crystal, case, theory, "Bader atomic charge of the Cu atom taking part in the reaction, at the transition state [e]", "Bader atomic charge of the C atom taking part in the reaction, at the transition state [e]", "Bader atomic charge of the O atom taking part in the reaction, at the transition state [e]"
bare Cu(111), "reaction C3H7O* → C3H7* + O* at a full inhibitor layer of isopropanol (bound by iPrOH → C3H7O* + ½ H2; 3.4 per nm²), 1.48 nm² cell", r2SCAN+rVV10, 0.31, -0.01, -0.97